Formula & Space group & Case & Theory & Remark & Result & experimental value \\
\hline
monoclinic Zn$_2$GeSiN$_4$ & No. 4 & ε$_{biax}$ = +1.5% in the (100) plane & PBE & - & maximum distance from Ge to its first-shell neighbors 1.886 angstrom; perpendicular strain ε$_⊥$ along the (100) normal -0.886 % & - \\
monoclinic ordered In0.25Ga0.25Al0.5P & #6 & +1.5% axial strain in the [010] direction & GFN1-xTB (tight binding) & - & strain energy E$_s$ 1.455 meV/atom; applied uniaxial stress (σ > 0 for tension) 1.360 GPa & - \\
face-centered cubic Hf & - & - & PBE & - & bulk modulus 103 GPa & Hf (P63/mmc): bulk modulus = 108.5 GPa (polycrystal average from elastic constants) \\
trigonal Sn$_2$Ga$_2$Te$_5$ & No. 164 & at the lattice parameters of Ge$_2$Ga$_2$Te$_5$ & LDA & doubtful & density of states at the Fermi level 0.473 states/eV per atom & - \\